According to PBEsol, ordered Ga0.75Al0.25P0.25As0.75 (11-20) (space group P3m1, No. 156) (5.9 Å thin film) has an E_vac − E_VBM of 5.43 eV.

According to LDA, an isolated sheet of MoSSe (space group R3m, No. 160) (number of layers: 4) (remark: doubtful) has an E_vac − E_VBM of 4.77 eV.

At the HSE06 level, MgNb2S4 (100) (space group Pnnm, No. 58) (5.7 Å thin film) shows an E_vac − E_VBM of 4.44 eV.

According to HSE06, the (010) surface of SrZrPdTe3 (space group P21/m) (4.1 Å film) has an E_vac − E_VBM of 5.23 eV.